reaction SiF₃(Si(GeH₃)₃) + H₂O₂ → SiF₃(OSi(GeH₃)₃) + H₂O in aqueous solution, undissociated molecules at 1 mol/L in pure water, no explicit solvent | LC-ωPBE-D3(BJ)/SMD//B3LYP-D4 (remark: checked against only a few measurements) | reaction Gibbs energy Δ_rG at 25 °C -489.6 kJ mol⁻¹